Calculated properties

formula	system	method	d(C–H) at the transition state for the bond being cleaved [Å]	length of the forming H-O bond in the transition state [Å]	abs(ν$_{imag}$) at the TS, rigid slab [cm-1]	net QTAIM charge on the adsorbate in the transition state [e]	ZPVE correction to the forward barrier height [eV]
reaction Ru(PhEt)(chd)* + O* → Ru(cyclo[CH2CHCHCHCHCH])(PhEt)* + OH* on Ru(0001) precovered with 5.0 O per nm²	1.59 nm² cell, PhEt: ethylbenzene, chd: 1,3-cyclohexadiene	rev-vdW-DF2	1.59	1.12	980	-0.40	-0.19